Calculated properties

Q: What does RPBE ΔSCF on r2SCAN+rVV10 geometries give for a C atom (bonded to H, C and S; one of 2 alike) of intact adsorbed thiophene on Mo(110), with half a layer of O in threefold hollows (2×1) (coverage 0.89 per nm²) (remark: its lab check passed, but had no case like this)?
A: The carbon 1s electron binding energy below the Fermi level after calibration against a single experimental peak is 284.44 eV.

Q: What does r2SCAN ΔSCF on r2SCAN+rVV10 geometries give for a C atom (in C6H16NSi; bonded to 3 H and C; one of 4 alike) of reacted SiH3(NiPr2) (split into C6H16NSi (on O) and H (on Si)) on dried a-SiO₂ slab with a free OH coverage of 1.4 nm⁻² and strained Si exposed at the surface (adsorption density 0.69 nm⁻²) (remark: its lab check passed, but had no case like this; one small patch, and a learned potential made the glass; the surface is metastable, as it has a lower form; other products may be lower)?
A: The EB(C 1s) (adsorbate-free surface E_vac = 0, calibrated to one experimental line) is 290.06 eV.

Task: estimate the r2SCAN ΔSCF on r2SCAN+rVV10 geometries result for a C atom (in C5H13O2Si; bonded to 2 H, C and Si) of the adsorbed product of the step O-H* + Si(nPr)(OMe)3 → O-Si(nPr)(OMe)2* + MeOH on hydroxylated (1̄11) surface of monoclinic HfO₂ with 2.3 terminal and 2.3 bridging OH groups per nm² (adsorption density 0.76 nm⁻²) (remark: its lab check passed, but had no case like this; the product may have lower forms).
Answer: EB(C 1s) (adsorbate-free surface E_vac = 0, calibrated to one experimental line) 288.79 eV

Q: What does PBEsol ΔSCF on r2SCAN+rVV10 geometries give for a C atom (in C6H13S; bonded to 2 H, C and S) of reacted HexSH (split into C6H13S (on Ru) and H (on Ru)) on clean (0001) surface of ruthenium (adsorption density 0.99 nm⁻²) (remark: its lab check passed, but had no case like this; other products may be lower)?
A: The carbon 1s electron binding energy below the Fermi level after calibration against a single experimental peak is 284.89 eV.

Q: What does r2SCAN ΔSCF on r2SCAN+rVV10 geometries give for a C atom (in CH3; bonded to 3 H, and to 2 Ru and Al of the surface) of reacted SiMe3(OMe) (split into C3H9OSi (on Al and Ru) and CH3 (on Al and Ru)) on pristine RuAl (110) facet (adsorption density 1.00 nm⁻²) (remark: its lab check passed, but had no case like this; other products may be lower)?
A: The carbon 1s electron binding energy below the Fermi level after calibration against a single experimental peak is 284.17 eV.

Task: estimate the r2SCAN ΔSCF on r2SCAN+rVV10 geometries result for a C atom (bonded to H, 2 C and Co; one of 5 alike) of intact adsorbed CoCp(CO)2 on bare (0001) surface of α-Al₂O₃ (adsorption density 0.73 nm⁻²) (remark: its lab check passed, but had no case like this).
Answer: EB(C 1s) (adsorbate-free surface E_vac = 0, calibrated to one experimental line) 290.90 eV

Q: What does PBEsol ΔSCF on r2SCAN+rVV10 geometries give for a C atom (in C4F5; bonded to 2 C, and to Si of the surface) of reacted hexafluorobutadiene (split into C4F5 (on Si) and F (on Si)) on Si(100)-(2×1), with one OH and one H on each dimer, and every OH on the same side of the row (coverage 0.85 per nm²) (remark: its lab check passed, but had no case like this; other products may be lower)?
A: The EB(C 1s) (adsorbate-free surface E_vac = 0, calibrated to one experimental line) is 289.42 eV.

Task: estimate the r2SCAN ΔSCF on r2SCAN+rVV10 geometries result for a C atom (in CO; bonded to O, and to Ir of the surface; one of 2 alike) of reacted W(CO)6 (split into C4O4W (on Ir) and 2 × CO (on Ir)) on clean (111) surface of iridium (adsorption density 0.98 nm⁻²) (remark: its lab check passed, but had no case like this; other products may be lower).
Answer: carbon 1s electron binding energy below the Fermi level after calibration against a single experimental peak 286.12 eV

Task: estimate the PBEsol ΔSCF on r2SCAN+rVV10 geometries result for a C atom (in C8H22MoN4; bonded to 2 H and N, and to W of the surface) of reacted Mo(NMe2)4 (split into C8H22MoN4 (on W) and 2 × H (on W)) on clean (110) surface of tungsten (adsorption density 0.88 nm⁻²) (remark: its lab check passed, but had no case like this; other products may be lower).
Answer: carbon 1s electron binding energy below the Fermi level after calibration against a single experimental peak 283.90 eV

Q: What does r2SCAN ΔSCF on r2SCAN+rVV10 geometries give for a C atom (bonded to 3 H and Si; one of 4 alike) of intact adsorbed SiMe3(NHSiMe3) on clean (001) face of TiSi₂ in the C54 structure (adsorption density 0.64 nm⁻²) (remark: its lab check passed, but had no case like this; the thin slab distorts; the surface is metastable, as it has a lower form; a bond of the surface opens; the hole is probably overscreened in this small cell)?
A: The carbon 1s electron binding energy below the Fermi level after calibration against a single experimental peak is 284.97 eV.